Simulation summary

r²SCAN on HSE06 geometries run on monoclinic HfO2, Nb replacing Hf, charge -1, spin 1, about C1 symmetry, nucleus: Hf with 7 O at 2.05 to 2.26 Å, 3.39 Å from the atom with the most spin (remark: hardly checked against measurements for such a metal; the isotropic part lacks core polarization) finished: ¹⁷⁷Hf Fermi contact hyperfine interaction = 2.95 MHz, ¹⁷⁷Hf anisotropic hyperfine parameter b (A∥ = a + 2b) = -0.08 MHz